Formula, Space group, Case, Method, Energy difference ΔE with respect to the R3̄m arrangement having 14% dissimilar-atom pairs [meV per atom]
rhombohedral scandium indium nitride Sc₄In₃N₇, "R3̄m, #166", "R3̄m chemical order, 43% hetero-pairs", DFT-PBE, 18.93